First-principles data

transition-state theory on RPBE//r2SCAN+rVV10 run on otherwise bare Ge(001)-2×1 with one Ga atom paired with the first atom in its dimer, reaction Cl* + H* → HCl(g) (recombinative desorption) at neighbouring atoms of two dimers in one row (Ge-Cl and Ge-H), 2.56 nm² supercell (remark: r2SCAN+rVV10 missed its lab check on barriers; the saddle may be that of another motion) finished: common logarithm of the reaction rate constant over the barrier (s⁻¹) at T = 300 °C = 0.5, common logarithm of the reaction rate constant over the barrier (s⁻¹) at T = 400 °C = 2.5, common logarithm of the reaction rate constant over the barrier (s⁻¹) at T = 500 °C = 4.0